[PBEsol] tetragonal ordered Cd₀.₅Hg₀.₅Se in P4̄m2: ρ_calc = 6.840 g/cm3, average nearest-neighbor distance = 2.643 angstrom, average distance between Hg and its 4 nearest neighbours = 2.657 angstrom, average distance between Cd and its 4 nearest neighbours = 2.639 angstrom